* Ga7Sb6As (R3m, #160): PBE volume 29.1 Å3/atom
* HfZr2TiN4 (Cccm, #66): PBEsol volume 11.1 Å3/atom
* InGaCdO4 (R3m, #160): revPBE (remark: doubtful: it includes the strain energy of another functional's geometry) heat of formation -1.36 eV/atom
* PtPd2 (I4/mmm): r²SCAN (remark: without LO-TO splitting) highest optical phonon frequency at Γ 195 cm⁻¹
* HfZr2N3 (C2/m), C2/m order: PBEsol electronic density of states near the Fermi level (within about 0.4 eV) 0.312 states/eV per atom, energy relative to the Immm ordering -1.614 meV atom⁻¹
* BaCo2CN (Fmmm), +3% biaxial strain in the (001) plane: PBEsol lattice parameter along the a axis 8.800 Å, b-axis length 8.852 Å, c-axis lattice parameter 8.837 Å, D_calc 5.426 g/cm3, average nearest-neighbor distance 2.101 Å, minimum first-shell coordination distance d_min of Ba 3.212 Å
* sodium chromite (C2/m, #12), +3% axial strain in the [001] direction: PBEsol distance from chromium to the furthest atom in its first coordination sphere 2.010 Å, mean transverse strain ε_trans -0.692 %
* cubic BaTiO3 (Pm-3m), +1.5% biaxial strain in the (001) plane: optB86b-vdW conduction-band effective mass 0.60 m₀; vs observed: unstrained BaTiO3 (P4mm): electron mass 6.5 m_e
* ZnSn2GeO4 (Cm, #8): PBE lattice parameter along the a axis 5.494 Å, b-axis length 5.462 Å, c-axis lattice parameter 9.430 Å, D_calc 5.334 g/cm3, average nearest-neighbor distance 2.058 Å, angle β between the conventional lattice vectors a and c 104.8 degrees
* B3 silver(I) bromide: HSE06@PBE calculated minimum direct band gap 2.407 eV; vs observed: AgBr (phase not stated): smallest direct gap 4.44 eV (4.2 K, exciton peak plus binding energy, optical absorption)
* zinc blende boron arsenide, under +3.38% shear between [001] and [110]: GFN1-xTB (tight binding) strain energy per atom 7.168 meV atom⁻¹, σ_shear 5.200 GPa
* sulvanite-type copper niobium sulfide: PBE lowest Γ-point phonon frequency excluding acoustic modes (imaginary reported as negative) 85.20 cm⁻¹, mean high-frequency relative permittivity 6.354, long-wavelength refractive index n∞ averaged over polarisation directions 2.521, extraordinary minus ordinary refractive index 0.000
* CuPt-ordered GaAlAs2, +2.4% axial strain in the [0001] direction: PBE0@PBE calculated minimum direct band gap 2.140 eV
* GeSiCSn (Cm, #8): PET-OMat-S (machine-learned potential) volume 18.5 Å3/atom
* KLi3GeO4 (P-1, #2), ε_biax = -0.5% in the (001) plane: PBE0@PBE calculated minimum direct band gap 6.230 eV
* A15 vanadium-gallium (Pm-3n, #223), under +2.25% shear between [110] and [001]: PBEsol electronic density of states near the Fermi level (within about 0.2 eV) 1.792 states/eV per atom, strain energy per atom 0.363 meV atom⁻¹, σ_shear 0.422 GPa